{"compound": "gas-phase dissociation Pd(hfac) → Pd + hfac", "system": "hfac: hexafluoroacetylacetonato", "method": "B2GP-PLYP-D3(BJ)//ωB97X-D3(BJ)", "remark": "not checked against measurements", "dissociation energy at 0 K [eV]": 3.10}
{"compound": "dissociation of gaseous Li(OAc) into Li and OAc", "method": "CCSD(T)//ωB97X-D3(BJ)", "remark": "not checked against measurements", "dissociation energy at 0 K [eV]": 5.27}
{"compound": "the gas-phase dissociation WF3Cl2 → WF2Cl2 + F", "method": "r²SCAN-D4//ωB97X-D3(BJ)", "remark": "not checked against measurements", "dissociation energy at 0 K [eV]": 5.05}
{"compound": "the gas-phase dissociation POF → PF + O", "method": "r²SCAN-D4//ωB97X-D3(BJ)", "remark": "not checked against measurements", "dissociation energy at 0 K [eV]": 6.91}
{"compound": "gas-phase InOF fragmenting into InF and atomic oxygen", "method": "B2GP-PLYP-D3(BJ)//ωB97X-D3(BJ)", "remark": "not checked against measurements", "dissociation energy at 0 K [eV]": 1.99}
{"compound": "bond scission in a free Co(CO)3(NO) molecule to form Co(CO)3 and NO", "method": "B2GP-PLYP-D3(BJ)//ωB97X-D3(BJ)", "remark": "not checked against measurements; spin-contaminated", "dissociation energy at 0 K [eV]": 1.85}
{"compound": "gas-phase dissociation LaH(OMe)2 → LaH(OMe) + OCH3", "method": "ωB97M-V//ωB97X-D3(BJ)", "remark": "not checked against measurements", "dissociation energy at 0 K [eV]": 4.82}
{"compound": "the gas-phase dissociation WCl4Br → WCl3Br + Cl", "method": "r²SCAN-D4//ωB97X-D3(BJ)", "remark": "not checked against measurements", "dissociation energy at 0 K [eV]": 2.90}
{"compound": "gas-phase HOI fragmenting into IO and atomic hydrogen", "method": "B2GP-PLYP-D3(BJ)//ωB97X-D3(BJ)", "remark": "not checked against measurements", "dissociation energy at 0 K [eV]": 4.15}
{"compound": "gas-phase FSO3H fragmenting into SO2(OH) and atomic fluorine", "system": "parent molecule: fluorosulfonic acid", "method": "r²SCAN-D4//ωB97X-D3(BJ)", "remark": "not checked against measurements", "dissociation energy at 0 K [eV]": 4.40}
{"compound": "dissociation of gaseous As(OH) into As and OH", "method": "CCSD(T)//ωB97X-D3(BJ)", "remark": "not checked against measurements", "dissociation energy at 0 K [eV]": 3.12}
{"compound": "the gas-phase dissociation SiF2(OMe) → SiF(OMe) + F", "method": "ωB97M-V//ωB97X-D3(BJ)", "remark": "not checked against measurements", "dissociation energy at 0 K [eV]": 4.28}
{"compound": "gas-phase MnH(CO)3 fragmenting into Mn(CO)3 and atomic hydrogen", "method": "ωB97M-V//ωB97X-D3(BJ)", "remark": "not checked against measurements; a ground state's spin is unsure", "dissociation energy at 0 K [eV]": 2.59}
{"compound": "bond scission in a free MoBr2(CO)4 molecule to form MoBr2(CO)3 and CO", "method": "B2GP-PLYP-D3(BJ)//ωB97X-D3(BJ)", "remark": "not checked against measurements; a ground state's spin is unsure", "dissociation energy at 0 K [eV]": 0.97}
{"compound": "the gas-phase dissociation SiHF2I → SiHFI + F", "method": "PBE0-D3(BJ)//ωB97X-D3(BJ)", "remark": "not checked against measurements", "dissociation energy at 0 K [eV]": 6.39}
{"compound": "gas-phase dissociation SiHMe → SiMe + H", "method": "ωB97M-V//ωB97X-D3(BJ)", "remark": "not checked against measurements", "dissociation energy at 0 K [eV]": 3.26}